{"compound": "Ba2ScO3F", "space_group": "I4mm, no. 107", "method": "r²SCAN", "E_f [eV/atom]": -3.54}
{"compound": "Hf3TcCl2", "space_group": "P4mm, no. 99", "method": "rev-vdW-DF2", "calculated electronic band gap [eV]": 0.00}